Crystal; Space group; System; Theory; Result
tetragonal Ti2NbWCu2; P4mm, tetragonal; -; r2SCAN+D3(BJ); "DOS near E_F (about ±0.4 eV) 0.714 states/eV per atom; mixing enthalpy with respect to P4/nmm TiWCu and P4/nmm TiNbCu 6.194 meV per atom"
Pd2In3; P-3m1; Cd substituting for In (6-fold site), 1 in 18; GGA-PBEsol; DOS near E_F (about ±0.4 eV) 0.282 states/eV per atom
cubic NiGaSn; F-43m, cubic; indium substitutional on gallium, 1 out of 8; vdW-DF3-opt2; DOS near E_F (about ±0.4 eV) 0.372 states/eV per atom
PtPdAgGa; P4mm; -; HSE06 hybrid DFT; DOS near E_F (about ±0.4 eV) 0.206 states/eV per atom